First-principles data

amorphous InGaZnO4 (a-InGaZnO4), O atom (bonded to 3 Ga and 1 Zn; 3.19 Å from the defect) at an O vacancy holding one H (charge -1; as H on metal; the missing O was bonded to 2 In and 1 Zn; nearest metals In at 2.0 Å, In at 2.1 Å, Zn at 2.4 Å, Ga at 2.8 Å and Ga at 2.9 Å) | LAK on r2SCAN geometries (remark: such values missed their lab check; a learned potential made the glass; metals trap two of the electrons, and in HSE06 such forms are almost never as stable as charge +1) | oxygen-17 quadrupolar coupling C_Q: 3.32 MHz